First-principles data

[rVV10] C₄H₄FN₃O (#14), at 6 GPa (remark: doubtful: the cell isn't fully relaxed): mean electron effective mass = 2.79 electron masses
[HSE06+D3(BJ)] AsOF (#4): mean electron effective mass = 1.06 electron masses
[rVV10] C₆H₁₄O₅ (#5), at 6 GPa: mean electron effective mass = 2.80 electron masses
[HLE16] BN (#187), uniaxially strained by +3% along [11̄00], zero transverse strain (remark: doubtful): mean electron effective mass = 1.40 electron masses
[rVV10] C₇Br₅N (#7): mean electron effective mass = 1.30 electron masses
[mTASK] PbRb₂I₄ (#12): mean electron effective mass = 0.65 electron masses
[r²SCAN+D3(BJ)] C10H22Cl4Se2Sn (C2/c), at 1 GPa (remark: doubtful): mean electron effective mass = 4.21 electron masses
[HSE06] Pb₂SrTe₃ (#164), fixed SrSn₂Te₃ cell: mean electron effective mass = 0.19 electron masses
[WC] BaSiO₃ (#221), fixed SrSiO₃ cell: mean electron effective mass = 0.32 electron masses
[LDA (VWN)] cubic CaSiO3 perovskite (Pm-3m), -4.5% uniaxial strain along [001]: mean electron effective mass = 0.41 electron masses
[r2SCAN] InLuC₃N₆ (#146): mean electron effective mass = 0.67 electron masses
[r2SCAN] NaAu3ZrSe2S2 (Cmm2): mean electron effective mass = 0.12 electron masses
[r²SCAN+rVV10] CdAt₂ (#186): mean electron effective mass = 0.14 electron masses
[r2SCAN] Al₂Ga₂Sc₃N₇ (#160): mean electron effective mass = 0.45 electron masses
[SCAN+rVV10] AlN (Fm-3m), -3% uniaxial strain along [110], other dimensions held: mean electron effective mass = 0.36 electron masses
[HSE06] BiBaSe₂F (#129), +0.5% [110] uniaxial strain: mean electron effective mass = 0.15 electron masses
[BEEF-vdW] Pb₃MgS₄ (#166): mean electron effective mass = 0.29 electron masses
[r2SCAN] ordered CdBeSe₀.₅Te₁.₅ (#156): mean electron effective mass = 0.18 electron masses
[PBEsol+U] rutile NiF2 (P42/mnm) (remark: not the ground state): mean electron effective mass = 2.50 electron masses
[rMGGAC] ordered Cs₀.₇₅Na₀.₂₅S (#71): mean electron effective mass = 0.59 electron masses
[PBEsol] GaIn₅P₆ (#156): mean electron effective mass = 0.07 electron masses
[PBEsol] CuNCO (#8), +1.2% [010] uniaxial strain: mean electron effective mass = 1.41 electron masses
[LDA] Ga4Se3S (P63mc): mean electron effective mass = 0.13 electron masses
[LDA] Al₂In₃B₃P₈ (#16), +1% isotropic strain within the (010) plane: mean electron effective mass = 0.56 electron masses